DFT results

When SrMgRu2Ge2 (space group P4mm, #99) is calculated with r²SCAN, the bulk resistivity times mean free path along the axis where the product is largest is 108 ×10⁻¹⁶ Ω m².
We ran r²SCAN on Mg2Rh5PdB2 (space group P4/mbm, #127) and found that its bulk resistivity times mean free path along the axis where the product is largest is 28.4 ×10⁻¹⁶ Ω m².
When YSc3Ag2 (space group Pmc21, #26) is calculated with r²SCAN, the bulk resistivity times mean free path along the axis where the product is largest is 51.8 ×10⁻¹⁶ Ω m².
When Mn3O5F (space group C2/m, #12) is calculated with r2SCAN+U, the bulk resistivity times mean free path along the axis where the product is largest is 99.9 ×10⁻¹⁶ Ω m² and the transport spin polarisation is 100 %.
When La2SnGe (space group P21/m) is calculated with r²SCAN, the bulk resistivity times mean free path along the axis where the product is largest is 93.1 ×10⁻¹⁶ Ω m².
When SrCaCuGe3 (space group Fmmm, #69) is calculated with r²SCAN, the bulk resistivity times mean free path along the axis where the product is largest is 115 ×10⁻¹⁶ Ω m².
We ran r2SCAN+rVV10 on PdTi2Se6 (space group C2/m, #12) and found that its bulk resistivity times mean free path along the axis where the product is largest is 240 ×10⁻¹⁶ Ω m².
We ran r²SCAN on V2WMoC3 (space group Cm, #8) and found that its bulk resistivity times mean free path along the axis where the product is largest is 16.4 ×10⁻¹⁶ Ω m².
When Y2Zn5Ga (space group Cmcm, #63) is calculated with r²SCAN, the bulk resistivity times mean free path along the axis where the product is largest is 31.9 ×10⁻¹⁶ Ω m².
We ran r²SCAN on Y2CoSb (space group P21/m, #11) and found that its bulk resistivity times mean free path along the axis where the product is largest is 103 ×10⁻¹⁶ Ω m².
When Y4Ir2InGe4 (space group C2/m) is calculated with r²SCAN, the bulk resistivity times mean free path along the axis where the product is largest is 34.1 ×10⁻¹⁶ Ω m².
We ran r²SCAN on TiTa2Mn3 (space group P4/mmm) and found that its bulk resistivity times mean free path along the axis where the product is largest is 12.5 ×10⁻¹⁶ Ω m² and its transport spin polarisation is -16 %.
When Zr4PtZn (space group I422, #97) is calculated with r²SCAN, the bulk resistivity times mean free path along the axis where the product is largest is 21.4 ×10⁻¹⁶ Ω m².
We ran r²SCAN on Y2Ni2Ge (space group C2/c, #15) and found that its bulk resistivity times mean free path along the axis where the product is largest is 29.7 ×10⁻¹⁶ Ω m².
When Ti2V (space group P21/m, #11) is calculated with r²SCAN, the bulk resistivity times mean free path along the axis where the product is largest is 17.8 ×10⁻¹⁶ Ω m².
We ran r²SCAN on TiNb2C2 (space group C2/c, #15) and found that its bulk resistivity times mean free path along the axis where the product is largest is 24.6 ×10⁻¹⁶ Ω m².
When Ba2AgAu3Sb4 (space group P-4m2, #115) is calculated with r2SCAN+rVV10, the bulk resistivity times mean free path along the axis where the product is largest is 73.2 ×10⁻¹⁶ Ω m².
We ran r²SCAN on Mg3Ga8 (space group C2/m, #12) and found that its bulk resistivity times mean free path along the axis where the product is largest is 11.9 ×10⁻¹⁶ Ω m².
We ran r²SCAN on Na4Cd3PaO8 (space group R-3m, #166) and found that its bulk resistivity times mean free path along the axis where the product is largest is 957 ×10⁻¹⁶ Ω m² and its transport spin polarisation is -100 %.
We ran r²SCAN on Ba3Cu4Si2 (space group C2/m, #12) and found that its bulk resistivity times mean free path along the axis where the product is largest is 71.0 ×10⁻¹⁶ Ω m².
We ran r²SCAN on Ca2Cu2In (space group Cmmm) and found that its bulk resistivity times mean free path along the axis where the product is largest is 15.6 ×10⁻¹⁶ Ω m².
We ran r²SCAN on Sr2CaPd6Pt3 (space group R-3m) and found that its bulk resistivity times mean free path along the axis where the product is largest is 24.3 ×10⁻¹⁶ Ω m².
When Na2YPaTe4 (space group P2/m, #10) is calculated with r2SCAN+rVV10, the bulk resistivity times mean free path along the axis where the product is largest is 736 ×10⁻¹⁶ Ω m².
We ran r²SCAN on MgCo6SbAs3 (space group P-6m2, #187) and found that its bulk resistivity times mean free path along the axis where the product is largest is 105 ×10⁻¹⁶ Ω m².